Cd1 Mg2 O4 Zn1 in P4/mmm, P dopant on an O site (next to 2 Cd and 4 Mg), site fraction 1/16 by r²SCAN+D3(BJ)-ATM (remark: doubtful) → net spin magnetic moment per cell 0.259 μB, highest spin magnetic moment among all atomic sites 0.057 μB
HfTiO4 in P21/m, N substituting for O (site 1 of 4), 1 in 16 by r²SCAN+rVV10 → net spin magnetic moment per cell 1 μB, highest spin magnetic moment among all atomic sites 0.616 μB
MgCoGeO4 in Imma, Al substituting for Ge, 1 in 4 by PBEsol+U (remark: doubtful) → net spin magnetic moment per cell 0.000 μB, highest spin magnetic moment among all atomic sites 2.805 μB
Ga3 In1 Se2 Te2 in P3m1, Sn dopant on an In site, 25% Sn-doped by PBE0 (remark: doubtful) → net spin magnetic moment per cell 0.000 μB, highest spin magnetic moment among all atomic sites 0.000 μB
Mg1 O3 Zn2 in P3m1, N dopant on an O site (site 3 of 6), 5.56% N-doped by PBE → net spin magnetic moment per cell 1 μB, highest spin magnetic moment among all atomic sites 0.433 μB
Ga2 S1 Se1 in P6_3mc, P dopant on a S site, biaxial ε∥ = -1.5% on (0001), doping level 1/8 by SCAN (remark: doubtful: the moment doesn't fit the electron count, so bands are partly filled on this k-mesh) → net spin magnetic moment per cell 0.562 μB, highest spin magnetic moment among all atomic sites 0.068 μB
rhodochrosite (MnCO3) in R-3c, neutral missing C atom, 40-atom supercell by r2SCAN → net spin magnetic moment per cell 2 μB, highest spin magnetic moment among all atomic sites 4.567 μB
Fe1 Ni1 in P-6m2, neutral Ni-on-Fe antisite, 36-atom supercell by PBEsol (remark: doubtful) → net spin magnetic moment per cell 54.38 μB
Ge1 O8 Si2 Sn1 in Imm2, neutral missing Si atom (site 1 of 2), 36-atom supercell by PBEsol (remark: doubtful: the moment doesn't fit the electron count, so bands are partly filled on this k-mesh) → net spin magnetic moment per cell 3.778 μB, highest spin magnetic moment among all atomic sites 0.446 μB
Ga1 In1 N2 in Cm, Cd dopant on a Ga site (site 1 of 3), 11.1% Cd-doped by AM05 (remark: doubtful) → net spin magnetic moment per cell 0.000 μB, highest spin magnetic moment among all atomic sites 0.000 μB
Cd1 O6 Sn2 Zn1 in R3, In dopant on a Sn site (site 1 of 2), site fraction 1/8 by r2SCAN (remark: doubtful) → net spin magnetic moment per cell 0.000 μB, highest spin magnetic moment among all atomic sites 0.000 μB
Al3 As4 Ga3 P2 in P3m1, Mg dopant on an Al site (next to 3 As and 1 P), 8.33% Mg-doped by PBE+D3(BJ) (remark: doubtful: a missing or small moment may come from starting with too little spin, or none) → net spin magnetic moment per cell 0.000 μB, highest spin magnetic moment among all atomic sites 0.000 μB
Al1 In1 N4 Sc2 in I-4m2, Cd dopant on a Sc site (site 1 of 2), site fraction 1/8 by PBEsol (remark: doubtful) → net spin magnetic moment per cell 0.443 μB, highest spin magnetic moment among all atomic sites 0.061 μB
tausonite (SrTiO3), La dopant on a Sr site, 25% La-doped by PBE (remark: doubtful) → net spin magnetic moment per cell 0.266 μB, highest spin magnetic moment among all atomic sites 0.045 μB
Al1 Ga2 In1 O6 in R3, Hg dopant on an Al site, site fraction 1/4 by PBE → net spin magnetic moment per cell 0.999 μB, highest spin magnetic moment among all atomic sites 0.176 μB
In1 N5 Sc4 in I4/m, neutral missing Sc atom, 30-atom supercell by PBEsol (remark: doubtful) → net spin magnetic moment per cell 0.233 μB, highest spin magnetic moment among all atomic sites 0.035 μB
S4 Si1 Sn1 in P-4m2, Br dopant on a S site (next to 2 Si), site fraction 1/16 by PBE+D3(BJ) (remark: doubtful) → net spin magnetic moment per cell 0.332 μB, highest spin magnetic moment among all atomic sites 0.046 μB
Ca1 Mg2 O12 S3 in P6_3/m, Li dopant on a Mg site, site fraction 1/4 by LDA → net spin magnetic moment per cell 0.999 μB, highest spin magnetic moment among all atomic sites 0.061 μB
Sn3GeO8 in P2, In substituting for Sn (site 1 of 3), 1 in 6 by PBEsol → net spin magnetic moment per cell 1 μB, highest spin magnetic moment among all atomic sites 0.150 μB
LiRhO2 in I41/amd, Cd substituting for Li, 1 in 8 by HSE06 (remark: doubtful) → net spin magnetic moment per cell 0.000 μB, highest spin magnetic moment among all atomic sites 0.000 μB
Al1 N1 in F-43m, neutral H interstitial, 54-atom supercell by PBEsol (remark: doubtful) → net spin magnetic moment per cell 0.329 μB, highest spin magnetic moment among all atomic sites 0.002 μB
Na2 Nb1 O6 Ta1 in C2, Hg dopant on a Na site (site 2 of 2), 16.7% Hg-doped by LDA → net spin magnetic moment per cell 0.993 μB, highest spin magnetic moment among all atomic sites 0.413 μB
Ge1 N4 Si2 in Pm, neutral missing Si atom (site 2 of 4), 28-atom supercell by MS2 → net spin magnetic moment per cell 4 μB, highest spin magnetic moment among all atomic sites 0.722 μB
S4 Sn1 Sr2 in Ama2, neutral missing Sr atom (8-fold site), 28-atom supercell by r2SCAN → net spin magnetic moment per cell 2.001 μB, highest spin magnetic moment among all atomic sites 0.169 μB